Within HSE06@PBE, a 2D slab of 1T-hafnium diselenide in P-3m1 (1 ML) is found to have a conduction band minimum below the vacuum level of 4.60 eV.
Within rev-vdW-DF2, a sheet of SnGeSe2 in Pmc21 (3 layers) is found to have an energy of cleavage of 0.56 J m-2.